formula & system & functional & remark & reaction energy for chemisorption from the gas, with reaction at the surface (negative = exothermic) [eV] \\
\hline
W(CO)$_{6}$ on the bare RuAl(110) surface & coverage 1.00 per nm², reacted: split into WC4O4 (on Al and Ru) and 2 × CO (on Ru), 2 W-C bonds opened & rev-vdW-DF2 & the same calculation in r2SCAN+rVV10 missed its lab check; other products may be lower & -4.41 \\
Cl2 adsorbed on bare Ir(111) & coverage 0.98 per nm², reacted: split into 2 × Cl (on Ir), 1 Cl-Cl bond opened & r²SCAN+rVV10 & this method missed its lab check & -3.85 \\
benzotriazole adsorbed on hydroxylated monoclinic ZrO2(-111), with 4.5 bridging OH per nm² & coverage 0.75 per nm², reacted: split into C6H4N3 (on Zr) and H (on O), 1 N-H bond opened & rev-vdW-DF2//r²SCAN+rVV10 & not checked against measurements; other products may be lower & -1.90 \\
HfCp(NMe2)3 adsorbed on Ru(0001), with a full layer of H in fcc hollows & coverage 0.99 per nm², reacted: HfC11H24N3 (with H from the surface, unbound) & vdW-DF2 & not checked against measurements; other products may be lower & -1.07 \\